Simulation summary

Compound & Symmetry & System & Theory & Remark & Result \\
\hline
Ti2N & P42/mnm & Co migration by the vacancy mechanism, on Ti's site, paired with a vacancy of Ti & DFT (r2SCAN) & - & magnetic moment of Co at the transition state 1.35 Bohr magnetons; saddle-point relaxation volume -6.4 Å³; minimum Co-N distance at the transition state 1.97 Å \\
the gas-phase reaction RhCp(C2H4)2 + H2 → RhH(C2H4)2 + CpH & - & - & r2SCAN-D4//PBE0-D3(BJ) & not checked against measurements & 298 K reaction enthalpy 166.7 kJ mol⁻¹ \\
Rh(211) slab with adsorbed atomic H & - & - & RPBE//rev-vdW-DF2 & the same calculation in rev-vdW-DF2 missed its lab check & ΔE$_{f}$ (vs. H$_{2}$(g)) -0.43 eV \\
InGaZnO$_{4}$ (amorphous, low density, 4.75 g/cm³) & - & O atom (bonded to 2 In and 1 Ga; 3.79 Å from the defect) at an O vacancy holding two H (charge +2; as one H on metal and a hydroxyl; the missing O was bonded to 1 In and 3 Zn; nearest metals Zn at 1.9 Å, In at 1.9 Å, Zn at 2.0 Å, Zn at 3.1 Å and Zn at 3.2 Å) & HSE06 on r2SCAN geometries & such values missed their lab check; a learned potential made the glass & nuclear quadrupole coupling constant C_Q of ¹⁷O 6.11 MHz \\